Simulation summary

We ran r2SCAN on Pd2 Y2 Zn3 [C2/m, #12] and found that its imaginary part of the interband dielectric function at 0.5 eV is 67, its imaginary part of the interband dielectric function at 0.75 eV is 60, its imaginary part of the interband dielectric function at 1 eV is 43, its imaginary part of the interband dielectric function at 1.25 eV is 30, its imaginary part of the interband dielectric function at 1.5 eV is 22 and its imaginary part of the interband dielectric function at 2 eV is 16.
When Bi1 Ca2 Cr1 O6 [Cmc21, #36] is calculated with r2SCAN+U shifted to the HSE06 gap, the static index of refraction (electronic only) is 2.00, the high-frequency dielectric constant ε∞ is 3.99, the n at 589 nm is 2.06, the optical anisotropy Δn in the long-wavelength limit is 0.111, the birefringence at 589 nm is 0.130 and the absorption threshold for vertical transitions at α = 1 μm⁻¹ is 2.56 eV.
We ran HSE06 on ordered SbTe0.5S2.5 [Cmcm, #63] and found that its calculated smallest direct gap is 0.82 eV, its calculated band gap in the presence of spin-orbit coupling is 0.67 eV and its calculated min. direct gap (incl. SOC) is 0.81 eV.
We ran r2SCAN on Mo1 Ni6 Pt1 [Fmmm, #69] and found that its modulus of rigidity is 91.5 GPa, its Young modulus is 244 GPa, its Poisson's ratio (μ) is 0.33, its D_calc is 11.4 g/cc, its K is 245 GPa and its universal anisotropy index A^U is 1.3.
When Sr2TaVO6 [I4/m] is calculated with r2SCAN+U, the me* is 0.73 m_0.
When F9 K3 Mg2 Ni1 [P-3m1, #164] is calculated with r2SCAN+U, the Weiss temperature is -2.3 K.
When Mn3 Rh1 Se6 [R3, #146] is calculated with r2SCAN, the magnetic moment is 1.20 μ_B/atom.
When At1 Cu1 Fe1 O6 [P42nm, #102] is calculated with r2SCAN+U, the calculated energy gap is 0.00 eV.
When Ga1 Ir1 Rh1 Zr1 [I-4m2, #119] is calculated with r2SCAN, the Zr 4d electron count per atom (filled states) is 2.9, the band center ε_4d − EF of occupied Zr states is -3.36 eV, the Rh 4d electron count per atom (filled states) is 8.3, the band center ε_4d − EF of occupied Rh states is -2.89 eV, the Ir 5d electron count per atom (filled states) is 8.0 and the band center ε_5d − EF of occupied Ir states is -3.11 eV.
We ran r2SCAN+rVV10 on Sc2 Te4 Ti1 [C2/m, #12] and found that its closest Ti–Te contact distance is 2.84 Å and its closest Sc–Te contact distance is 2.88 Å.
When Ac3 Cs4 La1 Te8 [R-3m, #166] is calculated with r2SCAN+rVV10, the Vzz(La) is 1.93 ×10²¹ V/m², the EFG asymmetry parameter η at the La site is 0.00, the La quadrupolar coupling constant CQ (absolute value) is 9.61 MHz, the maximum lanthanum nuclear quadrupole resonance (NQR) frequency is 2.06 MHz, the Vzz(Ac) is 5.80 ×10²¹ V/m² and the EFG asymmetry parameter η at the Ac site is 0.21.
We ran r2SCAN+U+rVV10 shifted to the HSE06 gap on Cl6 In1 Sn1 V1 [P312, #149] and found that its static index of refraction (electronic only) is 2.11, its high-frequency dielectric constant ε∞ is 4.47, its n at 589 nm is 1.71, its optical anisotropy Δn in the long-wavelength limit is 0.186, its birefringence at 589 nm is 0.517 and its absorption threshold for vertical transitions at α = 1 μm⁻¹ is 1.71 eV.
We ran r2SCAN on Ag2TeSeS2 [Cc] and found that its elastic stiffness constant C46 is -4.5 GPa.
When Cu1 Fe2 Pt8 [C2/m, #12] is calculated with r2SCAN, the Fe 3d electron count per atom (filled states) is 6.4, the band center ε_3d − EF of occupied Fe states is -3.91 eV, the Pt 5d electron count per atom (filled states) is 9.0, the band center ε_5d − EF of occupied Pt states is -3.49 eV, the Cu 3d electron count per atom (filled states) is 9.7 and the band center ε_3d − EF of occupied Cu states is -2.33 eV.
We ran r2SCAN+U+rVV10 on Br6 K1 Mg1 Ti1 [Cc, #9] and found that its me* is 16.00 m_0.
When RbK2InCl6 [R3] is calculated with r2SCAN+rVV10, the closest In–Cl contact distance is 2.53 Å, the closest K–Cl contact distance is 3.05 Å and the closest Rb–Cl contact distance is 3.11 Å.